DFT results

With transition-state theory on r²SCAN+rVV10, we obtain for the etch step (*O)2SiF2 + HF(g) + H2O(g) → (*O)SiF3 + *OH + H2O(g) (HF breaking the Si-O back bond, with H2O as the proton's relay) on α-quartz SiO2(0001) with 9.7 F per nm² (1.44 nm² cell) (remark: this method missed its lab check on barriers; a barrierless path may exist; the products lie above the transition state; the saddle may be that of another motion) a decadic logarithm of the barrier-crossing rate constant in s⁻¹ from the adsorbed state at 25 °C of -1.1, a decadic logarithm of the barrier-crossing rate constant in s⁻¹ from the adsorbed state at 250 °C of 3.7 and a decadic logarithm of the barrier-crossing rate constant in s⁻¹ from the adsorbed state at 600 °C of 6.3.